Calculated properties

crystal & case & method & remark & result \\
\hline
indium gallium oxide (amorphous, 2 In per 1 Ga) & In atom (bonded to 6 O at 2.12 to 2.36 Å), quenched structure 4, no defects & r2SCAN with semicore states & such values missed their lab check, which had only other elements; a learned potential made the glass & ¹¹⁵In C_Q -177 MHz \\
indium zinc oxide (amorphous, 1 In per 1 Zn) & In atom (bonded to 4 O at 2.06 to 2.11 Å), quenched structure 6, no defects & LAK on r2SCAN geometries & such values missed their lab check, which had only other elements; a learned potential made the glass & ¹¹⁵In C_Q 351 MHz \\
indium zinc oxide (amorphous, 1 In per 3 Zn) & In atom (bonded to 5 O; to 6 O without the defect; 2.70 Å from the defect) at an O vacancy holding one H (charge -1; as H on metal; the missing O was bonded to 3 In and 1 Zn; nearest metals In at 1.6 Å, In at 2.0 Å, Zn at 2.3 Å, In at 2.7 Å and In at 3.6 Å) & HSE06 on r2SCAN geometries & such values missed their lab check, which had only other elements; a learned potential made the glass; it may ionize in a larger cell; metals trap two of the electrons, and in HSE06 such forms are almost never as stable as charge +1 & ¹¹⁵In C_Q -260 MHz \\
a-InGaZnO (In:Ga:Zn = 3:1:1) & In atom (bonded to 5 O at 2.05 to 2.47 Å), quenched structure 7, no defects & LAK on r2SCAN geometries & such values missed their lab check, which had only other elements; a learned potential made the glass & ¹¹⁵In C_Q -323 MHz \\
indium gallium oxide (amorphous, 1 In per 1 Ga) & In atom (bonded to 6 O at 2.04 to 2.59 Å), quenched structure 5, no defects & r2SCAN with semicore states & such values missed their lab check, which had only other elements; a learned potential made the glass; the sign means little, as η is near 1 & ¹¹⁵In C_Q -333 MHz \\
amorphous In-Zn oxide (In:Zn = 5:1) & In atom (bonded to 5 O and 1 H; to 6 O without the defect; 1.94 Å from the defect) at interstitial H (charge -1; as H on metal; nearest metals In at 1.9 Å, In at 1.9 Å, In at 3.2 Å, In at 3.2 Å and In at 3.5 Å) & HSE06 on r2SCAN geometries & such values missed their lab check, which had only other elements; a learned potential made the glass; usually not the lowest form at this charge; includes a lasting rearrangement of the glass; the sign means little, as η is near 1 & ¹¹⁵In C_Q 256 MHz \\
a-InGaZnO (In:Ga:Zn = 5:1:3) & In atom (bonded to 5 O; 2.75 Å from the defect) at interstitial H (charge +1; as a hydroxyl; nearest metals Zn at 2.3 Å, Zn at 2.4 Å, Zn at 2.6 Å, In at 2.8 Å and Zn at 3.0 Å) & LAK on r2SCAN geometries & such values missed their lab check, which had only other elements; a learned potential made the glass & ¹¹⁵In C_Q 181 MHz \\
indium gallium oxide (amorphous, 1 In per 2 Ga) & In atom (bonded to 5 O; to 6 O without the defect; 2.54 Å from the defect) at interstitial H (charge -1; as a hydroxyl; nearest metals Ga at 2.3 Å, In at 2.5 Å, In at 2.5 Å, In at 2.8 Å and Ga at 3.1 Å) & HSE06 on r2SCAN geometries & such values missed their lab check, which had only other elements; a learned potential made the glass; metals trap two of the electrons, and in HSE06 such forms are almost never as stable as charge +1; includes a lasting rearrangement of the glass & ¹¹⁵In C_Q 230 MHz \\
indium zinc oxide (amorphous, 2 In per 1 Zn) & In atom (neighbours O at 2.06, 2.10, 2.16 and 2.20 Å; H at 1.92 Å; nearest metal Zn at 2.93 Å; 1.92 Å from the defect) at an O vacancy holding one H (charge +1; as H on metal; the missing O was bonded to 3 In and 1 Zn; nearest metals In at 2.1 Å, Zn at 2.4 Å, In at 2.6 Å, In at 2.7 Å and In at 3.0 Å) & LAK on r2SCAN geometries & such values missed their lab check, which had only other elements; a learned potential made the glass; includes a lasting rearrangement of the glass & ¹¹⁵In C_Q -176 MHz; η (EFG) 0.81 \\
a-InGaZnO (In:Ga:Zn = 10:1:1) & In atom (bonded to 5 O; to 6 O without the defect; 2.37 Å from the defect) at an O vacancy (charge +2; the missing O was bonded to 4 In; nearest metals In at 2.2 Å, In at 2.4 Å, In at 2.7 Å, In at 2.8 Å and In at 3.5 Å) & HSE06 on r2SCAN geometries & such values missed their lab check, which had only other elements; a learned potential made the glass; the sign means little, as η is near 1 & ¹¹⁵In C_Q 174 MHz \\
amorphous form of In2O3 & In atom (bonded to 6 O; to 5 O without the defect; 2.38 Å from the defect) at interstitial H (charge -1; as a hydroxyl; nearest metals In at 2.4 Å, In at 2.6 Å, In at 2.6 Å, In at 2.9 Å and In at 2.9 Å) & r2SCAN & such values missed their lab check, which had only other elements; a learned potential made the glass; it may ionize in a larger cell; metals trap two of the electrons, and in HSE06 such forms are almost never as stable as charge +1; includes a lasting rearrangement of the glass & ¹¹⁵In C_Q 295 MHz; η (EFG) 0.83 \\
a-InGaZnO (In:Ga:Zn = 2:1:3) & In atom (bonded to 6 O at 2.10 to 2.44 Å), quenched structure 7, no defects & LAK on r2SCAN geometries & such values missed their lab check, which had only other elements; a learned potential made the glass & ¹¹⁵In C_Q 185 MHz \\
amorphous In-Ga-Zn oxide (In:Ga:Zn = 5:1:6) & In atom (bonded to 6 O; 3.70 Å from the defect) at an O vacancy (charge 0; the missing O was bonded to 1 In, 1 Ga and 2 Zn; nearest metals Ga at 1.4 Å, Zn at 1.6 Å, Zn at 1.7 Å, In at 2.7 Å and Zn at 3.3 Å) & HSE06 on r2SCAN geometries & such values missed their lab check, which had only other elements; a learned potential made the glass & ¹¹⁵In C_Q 264 MHz \\
a-InGaZnO (In:Ga:Zn = 4:1:1) & In atom (bonded to 6 O at 2.15 to 2.24 Å), quenched structure 6, no defects & LAK on r2SCAN geometries & such values missed their lab check, which had only other elements; a learned potential made the glass & ¹¹⁵In C_Q 71 MHz \\
InGaZnO4 quenched into the amorphous state at 3 K ps⁻¹ & In atom (bonded to 6 O; 3.65 Å from the defect) at an O vacancy with one H 2.3 Å away (charge -1; as H on metal; the missing O was bonded to 2 In and 1 Ga; the metals nearest to the vacant site are Ga at 1.4 Å, In at 1.8 Å, In at 2.2 Å, Ga at 3.3 Å and Zn at 3.5 Å) & HSE06 on r2SCAN geometries & such values missed their lab check, which had only other elements; a learned potential made the glass; metals trap two of the electrons, and in HSE06 such forms are almost never as stable as charge +1 & ¹¹⁵In C_Q 239 MHz \\
a-InGaZnO (In:Ga:Zn = 1:1:2) & In atom (bonded to 5 O; 3.90 Å from the defect) at an O vacancy holding two H (charge 0; as two H on metals; the missing O was bonded to 2 In and 2 Zn; nearest metals Zn at 1.8 Å, In at 2.2 Å, In at 2.4 Å, Zn at 2.6 Å and Ga at 3.3 Å) & HSE06 on r2SCAN geometries & such values missed their lab check, which had only other elements; a learned potential made the glass & ¹¹⁵In C_Q -226 MHz \\